Calculated properties

With PET-OMat-S (machine-learned potential), we obtain for Co9PtNi2 (space group P4/mmm) (+1.5% biaxial strain in the (001) plane) an average volume per atom of 11 Å³/atom. With GFN1-xTB (tight binding), we obtain for PbSi3C4 (space group P-43m, No. 215) an electron effective mass m* of 0.55 mₑ. Calculations on Hf4Zr2C3N3 (space group Cm) (+2.4% biaxial strain in the (010) plane, other dimensions held) with GGA-PBE yield a density of states N(E) averaged over approximately EF ± 0.4 eV of 0.241 states/eV per atom, an E(ε) − E(0) of 24.86 meV atom⁻¹ and a ⟨σ∥⟩ (tension positive) of 12.64 GPa. Calculations on AlInO3 (space group Imma, No. 74) with GGA-PBEsol yield an average volume per atom of 10 Å³/atom. Calculations on Ta2Nb2AsN3 (space group C2) with LDA yield a density of 11.28 g/cc, a ⟨dNN⟩ of 2.248 angstrom, a unit-cell edge length a of 4.253 angstrom, a b lattice parameter of 10.79 angstrom, a length of lattice vector c of 4.270 angstrom and a conventional unit cell angle β of 92.35 degrees. Calculations on In2Pd9Au (space group Cmmm, No. 65) (at 6 GPa) with AM05 (remark: doubtful) yield a density of states N(E) averaged over approximately EF ± 0.4 eV of 0.790 states/eV per atom. With LDA, we obtain for SnGe3SeTe3 (space group Cm, No. 8) (+2% biaxial strain in the (001) plane) an electron effective mass m* of 0.19 mₑ. With GGA-PBEsol, we obtain for Co2NiSi6 (space group I4/mmm) a density of states N(E) averaged over approximately EF ± 0.2 eV of 0.257 states/eV per atom. With GGA-PBEsol, we obtain for Ba2F2ClI (space group P4mm, No. 99) (+1% uniaxial strain along [110], other dimensions held) a lowest optical-branch frequency at the BZ center (negative for an imaginary mode) of 59.99 1/cm and an average high-frequency dielectric constant of 3.342. With PBE+D3(BJ), we obtain for In3GaSe4 (space group P3m1) (-2% biaxial strain in the (0001) plane) an out-of-plane strain normal to (0001) of 1.174 %. With PET-OMAD-S (machine-learned potential), we obtain for RuAs4 (space group P-1, No. 2) a formation energy from the elements of -0.2 eV per atom. With GGA-PBE, we obtain for WZrN2 (space group P-6m2, No. 187) (remark: doubtful) a mean magnitude of the group velocity on the Fermi surface of 6.338 10⁵ m/s. Calculations on ZrHfS4 (space group P-3m1, No. 164) (-4.5% uniaxial strain along [1-100]) with MACE-MPA-0+D3(BJ) (machine-learned potential) yield an E(ε) − E(0) of 20.32 meV atom⁻¹ and a uniaxial stress (tension positive) of -6.455 GPa. Calculations on Cu4KS3 (space group P4/mmm, No. 123) with MACE-MPA-0 (machine-learned potential) yield a formation energy from the elements of -0.4 eV per atom. With PET-OMat-S (machine-learned potential), we obtain for Ni5RuFeMn (space group Pmm2, No. 25) a polycrystalline shear modulus in the Voigt-Reuss-Hill approximation of 92.25 GPa, a polycrystalline Young's modulus (Hill) of 234.6 GPa, a Poisson's ratio from the Hill-averaged bulk and shear moduli of 0.271, a polycrystalline longitudinal sound velocity of 5.680 km/s, a transverse sound velocity vt of the polycrystalline aggregate of 3.182 km/s and a Debye temperature from elastic constants of 467.0 K. Calculations on LaAs (space group F-43m, No. 216) with SevenNet-0 (machine-learned potential) yield a polycrystalline shear modulus in the Voigt-Reuss-Hill approximation of 8.88 GPa, a polycrystalline Young's modulus (Hill) of 25.20 GPa and an energy relative to the rock-salt phase of 467.3 meV atom⁻¹.